First-principles data

[r2SCAN with HSE06 band edges] PtTe on GaP(001) (remark: this method failed its lab check): electron Schottky barrier = 1.38 eV, hole Schottky barrier = 0.85 eV
[r2SCAN+rVV10 with HSE06 band edges] Mo (110) deposited on SiO2 (0001) (quartz type): electron Schottky barrier = 2.05 eV [experiment: Mo on SiO2 (amorphous): Schottky barrier for electrons 3.4 eV (film, 300 K, photoelectric threshold, metal into oxide, internal photoemission)]
[r2SCAN+rVV10 with HSE06 band edges] Pmn21 Cu3AsS4 (010) covered by Pnma TiSi (001) (remark: this method failed a lab check: a barrier's change between two metals on one substrate): electron Schottky barrier = 0.47 eV, hole Schottky barrier = 0.50 eV
[r2SCAN+rVV10 with HSE06 band edges] Bi (0001) deposited on rutile-structured ZnF2 (100): electron Schottky barrier = 0.35 eV